First-principles data

According to r2SCAN meta-GGA, TcSb₂ in Pnnm, orthorhombic has a formation energy of -0.06 eV/atom.
At the r2SCAN meta-GGA level, PdBaLi₈ in Fm3̄m, cubic shows a formation energy of -0.06 eV/atom.
At the GGA-PBE level, IrLaI in P3̄m1, trigonal shows a formation energy of -1.15 eV/atom.
At the optB86b-vdW level, CuAgI₂ in P4/nmm, tetragonal shows a formation energy of -0.14 eV/atom.
At the r2SCAN meta-GGA level, Mo₂Hg₂O₇ in P1̄, triclinic shows a formation energy of -1.57 eV/atom.
At the r²SCAN+rVV10 level, Ag₄BaTe₃ in P4/mmm, tetragonal shows a formation energy of -0.56 eV/atom.
According to r²SCAN+rVV10, LiAlH4 in I41/a has a formation energy of -0.20 eV/atom. Experimentally, LiAlH4 (P21/c) has a formation enthalpy of -116.3 kJ/mol (298.15 K).
According to r2SCAN meta-GGA, Cu2Zn in Immm has a formation energy of -0.08 eV/atom.
At the r2SCAN meta-GGA level, YLi₉ in R3̄m, rhombohedral (no spin) shows a formation energy of 0.06 eV/atom.
At the r²SCAN+rVV10 level, Sr₂AtBrF₂ in P4mm, tetragonal shows a formation energy of -3.22 eV/atom.
At the GGA-PBEsol level, GaInLi in Pmma, orthorhombic shows a formation energy of -0.20 eV/atom.
At the r²SCAN+rVV10 level, PbBa₃Se₄ in Pm3̄m, cubic shows a formation energy of -1.94 eV/atom.